[our DFT code (PBE, 216 sites)] negatively charged NV center with a back tin atom in cubic SiC strained by (+2%, −2%, 0%): zero-field splitting D = 960.3 MHz, rhombic splitting E = 28.5 MHz
[VASP (PBE)] NV⁻ colour centre with one cap and one back Si atom in diamond strained by (+0.6, +0.6, 0)%: zero-field splitting D = 2079 MHz, rhombic splitting E = 329 MHz, contact coupling a of ¹³C at C1 = 97.1 MHz, dipolar coupling b of ¹³C at C1 = 27.6 MHz
[PBE spin-spin tensor] 3C-SiC:VV⁰ (back atom: Sn) at ε = (+1.5, −2, −0.5)%: zero-field splitting D = 1503 MHz, rhombic splitting E = 122 MHz